First-principles data

(112̄0)-oriented CsLaTe₂ surface [#160], 11.7 Å film by PBEsol => E_vac − E_CBM 2.65 eV
AcZnAsO [P4/nmm], (101) surface, 11.3 Å film by r2SCAN => E_vac − E_CBM 1.55 eV
(112̄0)-oriented RbKZn₂P₂ surface [#164], 8.1 Å film by PBEsol => E_vac − E_CBM 2.29 eV
MgMnBi2S4Cl2 [C2/m] by PBEsol (remark: not the ground state) => V/N 21.8 Å^3/atom